We ran HSE on interstitial hydrogen near the SiO2-on-Si0.5Ge0.5(001) interface, Si0.5Ge0.5 strained to Si (depth of 0.4 Å in amorphous SiO2 from interface 2, 1 Si neighbor(s) in charge state +1, 1 Si neighbor(s) in charge state -1) (remark: one site in one model; shallow levels aren't counted; includes a wider rearrangement of the stack; its rebonding leaves an atom further out short of a bond; its depth differs with its charge) and found that its stable charge state at the VBM of Si0.5Ge0.5 is 1 e and its q (EF at Si0.5Ge0.5 CBM) is -1 e.